DFT results

| Crystal | Symmetry | System | Functional | Remark | Result |
|---|---|---|---|---|---|
| Au₃Sn₂Bi₂ | C2/m, monoclinic | - | DFT-HSE06 | - | mean density of states in a window of roughly ±0.2 eV centred on EF 0.333 states/eV per atom |
| Mn2CoSb | F-43m | (110) surface, 4.2 Å film | HSE03 | - | calculated VBM–CBM gap 0.0 eV |
| CaNi₃O₄ | Pm-3n, cubic | phosphorus replacing oxygen, 1 out of 16 | DFT-PBEsol | - | mean density of states in a window of roughly ±0.4 eV centred on EF 0.430 states/eV per atom; spin polarization around the Fermi energy 0.45 %; net magnetic moment of the simulation cell (spin only) 0.536 Bohr magnetons; maximum site-projected spin moment 0.105 Bohr magnetons |
| BaVSn₂F₈(010) | P-1, triclinic | 16.5 Å slab | DFT-r2SCAN | - | surface formation energy 0.1 J/m2 |
| Sc₅GaTe₄ | I4/m, tetragonal | - | TASK | - | mean density of states in a window of roughly ±0.4 eV centred on EF 0.460 states/eV per atom |
| Pt4Sn | C2/c | neutral Pt-on-Sn antisite, 30-atom cell, Pt-rich | DFT-PBEsol | - | energy of formation 0.7 eV |
| ScNbGe(001) | I4/mmm, tetragonal | 14.8 Å slab | DFT-PBEsol | - | electron work function 3.0 eV |
| Rh₆In₃B₂Sn₂ | P-62m, hexagonal | neutral antisite indium on the tin sublattice, 26 atoms per supercell, pure elements as reference | r2SCAN+SOC | doubtful: it includes the strain energy of another functional's geometry | energy of formation 0.2 eV |